Computed values

Task: estimate the HSE06+D3(BJ) result for an O vacancy with added H near the interface of amorphous HfO2 on monolayer WS2 (1.1 Å into the amorphous HfO2 from interface 1) (remark: one site in one model; the defect moves or rebonds away from this site; a lower structure may be missing; the passivant doesn't stay bonded at the defect; includes a wider rearrangement of the stack; not checked against measurements).
Answer: passivation energy relative to molecular H$_{2}$, E$_{F}$ at mid-gap of single-layer WS$_{2}$, negative when exothermic -0.92 eV